Computed values

bilayer of WSSe (Se-W-S from the bottom) on WSSe (S-W-Se from the bottom) with its upper layer shifted 5/12 of the cell's long diagonal from AbA AbA stacking, under a vertical pressure of 2 GPa, sites lettered from the bottom, anions in capitals, AbA BcB is at 1/3; r²SCAN+rVV10 (remark: not checked against measurements); ΔH relative to AbA BcB 13.15 meV per unit cell; vdW gap d_vdW (atomic plane to atomic plane) 3.160 Å; electrostatic potential offset between vacuum plateaus (top minus bottom) -37.5 mV
amorphous-phase Ru₃₆Ta₂₄C₄₀, melt-quenched; DFT-PBEsol (remark: some light atoms bonded to each other; a learned potential made the glass); density (ρ) 12.0 g cm⁻³
rhombohedral BaTiO₃, Ce_Ti; r²SCAN with HSE06 band edges (remark: not checked against measurements); only thermodynamically stable charge state 0.00 e
an extra Ga atom in amorphous Al3O3N, Fermi level at mid-gap; PBEsol on r²SCAN geometries (remark: not checked against measurements; a learned potential made the glass); lowest-energy charge state 1 e
gaseous PtI3, name: platinum triiodide; G0W0@ωB97X-D3(BJ)//ωB97X-D3(BJ) (remark: not checked against measurements); IE of occupied level 19, numbered from the top with degenerate levels merged 13.5 eV; IE of occupied level 20, numbered from the top with degenerate levels merged 21.1 eV; IE of occupied level 21, numbered from the top with degenerate levels merged 21.5 eV; IE of occupied level 22, numbered from the top with degenerate levels merged 21.8 eV
shorted MFM stack of RuAl(110)/o-Hf₀.₅Zr₀.₅O₂(001) (Pca21)/RuAl(110), 8 cation planes thick, ordered alloy, CsCl-type RuAl strained to fit the film, abrupt single-domain model, polarization counted from cubic fluorite, with 1/2 O removed and 1/2 N added for each outermost cation at its top interface, polarized toward the top interface; r²SCAN+rVV10 (remark: not checked against measurements); n-type Schottky barrier shift at the top interface with respect to the stoichiometric case -0.02 eV
amorphous In-Ga-Zn-O (In:Ga:Zn = 2:1:2), O atom (bonded to 3 In and 1 Zn; 2.77 Å from the defect) at interstitial H (charge -1; as H on metal; nearest metals Zn at 1.7 Å, Ga at 2.0 Å, Zn at 2.0 Å, Ga at 3.1 Å and Zn at 3.2 Å); DFT-r2SCAN (remark: not checked against measurements; a learned potential made the glass; usually not the lowest form at this charge; without the cell's charged background, about 0.2 eV higher per unit of positive charge; with the core hole its sign may differ); initial-state oxygen 1s core-electron binding energy minus its mean value in the film without defects 0.18 eV; initial-state O 1s core-level binding energy shift relative to the same atom in the defect-free structure 0.03 eV
bilayer of a-HfO₂ on top of a-Al₂O₃, Hf atom (bonded to 6 O at 1.92 to 2.23 Å; 3.0 Å from the defect's centre; 5.9 Å into the amorphous HfO2 from the other interface) at interstitial H (charge +1; 4.7 Å into the amorphous HfO2 from the interface) in a stack; PBEsol ΔSCF on HSE06 geometries (remark: atoms' shifts narrowly missed their lab check; one small model of the interface; the frozen core made Hf's shifts 21% too large in test molecules); Hf 4f core-level shift relative to the same atom in the defect-free structure 0.14 eV; Hf 4f core-level shift in the initial-state approximation, with respect to the same atom in the absence of the defect 0.13 eV; core-hole screening contribution to the Hf 4f shift with respect to the same atom in the absence of the defect 0.01 eV
Ga–P bond cleavage in Ga(OH)₂(H₂O)-PH₂ (a cluster model of GaP) by H₃PO₄ in aqueous solution, 4 further explicit waters, etchant at 1 mol/L, a path on which the metal first binds the new group; PBE0-D3(BJ)/SMD//B3LYP-D4 (remark: this method missed its lab check; the metal has fewer neighbors than in many solids, so may react far more easily than its film; the metal may hold too few waters; ωB97M-V's barriers on metals are below measured ones); Gibbs free energy barrier at 25 °C (largest rise from the reactants or any preceding minimum) 62.3 kJ/mol; log10(k_Eyring/s⁻¹) per bond at 25 °C with 1 mol/L etchant 1.9
zircon-type HfSiO₄, Sb_Hf, net spin 0 μB at charge -3 and 1 μB at charge -4; DFT-HSE06 (remark: one charge is never the lowest (negative U); such energies were too low in their lab check); vertical excitation energy from the defect level to the CBM, initial charge state -4 2.00 eV; classical (Franck-Condon) emission energy for radiative hole capture at charge -4 5.24 eV
monoclinic HfO₂, (Fᵢ + Nb_Hf) complex, charge -1, spin 1/2, about C1 symmetry, nucleus: O with 3 Hf at 2.16 to 2.28 Å and 1 Nb at 2.18 Å, 2.18 Å from the atom with the most spin; r²SCAN on HSE06 geometries (remark: in a test radical the isotropic part was over 25% off the all-electron value); isotropic hyperfine parameter a for ¹⁷O -3.01 MHz; anisotropic ¹⁷O hyperfine coupling constant b (A∥ = a + 2b) -4.25 MHz
RuO4 adsorbed on hydroxylated β-Ga2O3(010), with 5.8 terminal OH and 5.8 bridging OH per nm², coverage 0.73 per nm², intact; rev-vdW-DF2//r²SCAN+rVV10 (remark: not checked against measurements); E_ad (negative values indicate attraction to the surface) -0.51 eV
α-cristobalite SiO₂(101) at a coverage of 4.9 NH₂ nm⁻², band of the N-C stretch of CH2 bonded to C and N (mixed with the N-C stretch of CH3 bonded to N; 2 modes per cell) at the reacting site after the step N-H* + Hf(NEtMe)4 → N-Hf(NEtMe)3* + HNEtMe, 1.6 nm² cell; rev-vdW-DF2 (remark: one of several forms of this termination; the product may have lower forms); mean bond length ⟨r⟩ of the stretching bonds 1.458 Å
amorphous In-Ga-Zn-O (In:Ga:Zn = 2:1:3), Zn atom (bonded to 4 O; 3.65 Å from the defect) at interstitial H (charge -1; as H on metal; nearest metals Zn at 1.7 Å, Zn at 1.8 Å, Zn at 1.9 Å, Ga at 3.5 Å and In at 3.5 Å); DFT-r2SCAN (remark: not checked against measurements; a learned potential made the glass; usually not the lowest form at this charge; includes a lasting rearrangement of the glass; without the cell's charged background, about 0.2 eV higher per unit of positive charge; with the core hole its sign may differ); initial-state zinc 1s core-electron binding energy minus its mean value in the film without defects 0.06 eV; initial-state Zn 1s core-level binding energy shift relative to the same atom in the defect-free structure -0.12 eV
surface reaction SiH₂Cl₂* → SiHCl₂* + H* over NiSi(111) (Ni/Si termination) at an iPr-amd coverage of 1.3 per nm², 1.54 nm² cell, iPr-amd: N,N'-diisopropylacetamidinate; rev-vdW-DF2 (remark: this method missed its lab check on clean surfaces' barriers; the saddle is mainly another motion than the bond's breaking); transition-state energy relative to the adsorbed reactant 0.20 eV; reverse activation barrier from the separately adsorbed products 1.25 eV; energy of the activated complex relative to the reactant in the gas phase -0.32 eV
gaseous FeF(CO)3, name: tricarbonylfluoroiron; binary-encounter-Bethe (BEB) theory on G0W0 levels//ωB97X-D3(BJ) (remark: not checked against measurements; a ground state's spin is unsure); 8 eV total electron ionisation (EI) cross-section 0.0146 Å²; 10 eV total electron ionisation (EI) cross-section 0.207 Å²; 12 eV total electron ionisation (EI) cross-section 0.584 Å²; 15 eV total electron ionisation (EI) cross-section 1.36 Å²; 20 eV total electron ionisation (EI) cross-section 3.44 Å²; 30 eV total electron ionisation (EI) cross-section 7.63 Å²
HfN (Fm-3m), Mg diffusing by the vacancy mechanism, on Hf's site, paired with a vacancy of Hf; PBEsol on r²SCAN geometries (remark: not checked against measurements; activation energies built on it missed their lab check); activation energy for migration in three dimensions 4.55 eV; energy of the highest solute–vacancy exchange transition state above the lowest-energy solute–vacancy pair 2.46 eV
clean (110) surface of molybdenum, band of the Mo-O stretch of O bonded to C and three Mo (mixed with the skeletal bend at Mo bonded to 10 Mo and O; the lower in wavenumber of 2 such; one mode per cell) at the reacting site before the step OMe* → O* + CH3* (earlier: OMe is adsorbed alone), 1.1 nm² cell; rev-vdW-DF2; mean bond length ⟨r⟩ of the stretching bonds 2.216 Å
Ti–O bond cleavage in Ti(OH)₃-OTi(OH)₃ (a cluster model of TiO₂) by HF in aqueous solution, 2 further explicit waters, etchant at 1 mol/L, a path on which the metal first binds the new group; PBE0-D3(BJ)/SMD//B3LYP-D4 (remark: this method missed its lab check; the change with temperature is unreliable; the metal has fewer neighbors than in many solids, so may react far more easily than its film; the metal may hold too few waters; ωB97M-V's barriers on metals are below measured ones; forms with a further bridge, which can be much lower, were left out); log10(k_Eyring/s⁻¹) per bond at 80 °C with 1 mol/L etchant 4.0
MgO(111), fluorinated (13.1 μ-F per nm²), with 2.2 HF adsorbed per nm², 0.92 nm² cell; r²SCAN+rVV10 (remark: from a provisional projection); mean ICOHP per H-F bond, added H with 1 F neighbors -9.34 eV; mean ICOBI per H–F bond, added H with 1 F neighbors 0.66
ordered Hf₀.₅Zr₀.₅O₂ (Pc), (W_Hf + Al_Zr) complex, polar orthorhombic phase, Hf and Zr in alternate (001) planes, charge -2, spin 3/2, about C1 symmetry, nucleus: Al with 6 O at 1.87 to 2.08 Å, part of the defect, 3.62 Å from the atom with the most spin; DFT-HSE06; ²⁷Al quadrupolar coupling constant -3.76 MHz; asymmetry of the EFG tensor 0.68; local spin population from Voronoi analysis 0.010 electrons; s-projected spin magnetization within the atom's PAW sphere 0.004 electrons; p contribution to the site's PAW-sphere spin magnetisation 0.004 electrons; integrated d spin density inside the atomic PAW sphere 0.001 electrons
amorphous In-Ga-Zn oxide (In:Ga:Zn = 1:4:1), Ga atom (bonded to 5 O; 2.81 Å from the defect) at an O vacancy (charge +2; the missing O was bonded to 1 In and 2 Ga; nearest metals Ga at 2.6 Å, In at 2.6 Å, Ga at 2.8 Å, Ga at 3.0 Å and Ga at 3.2 Å); HSE06 on r²SCAN geometries (remark: such values missed their lab check; a learned potential made the glass); C_Q (e²qQ/h) of ⁷¹Ga -17.4 MHz
zinc-blende InP, (V_P + Sn_In) complex, charge +2, atom: In with 3 P at 2.50 to 2.51 Å, 2.9 Å from the defect; DFT-r2SCAN; net Bader charge on In in the ground state 0.76 e; Bader charge difference Δq of In (defective minus pristine crystal) -0.06 e
Ru (P6₃/mmc), interstitial nitrogen atom paired with a substitutional phosphorus atom on the ruthenium site, 96-site supercell, 3.50 Å apart, sharing 1 host neighbour, N beside 6 Ru; PBEsol on rescaled r²SCAN geometries (remark: not checked against measurements; the interaction reaches far, so further shells and periodic images may matter); E_b (positive if bound) 0.113 eV